Calculated properties

We ran HSE06 hybrid DFT on Ba8As4OH2 (I4/mmm) and found that its calculated energy band gap is 1.20 eV. We ran PBE+D3(BJ) on BaCaLuAsO6 (P42/mmc) and found that its calculated energy band gap is 2.95 eV.